We ran HSE06 on CsSbO₃ [#148] and found that its theoretical lowest direct bandgap is 4.59 eV and its theoretical electronic band gap E_g with SOC included is 4.39 eV.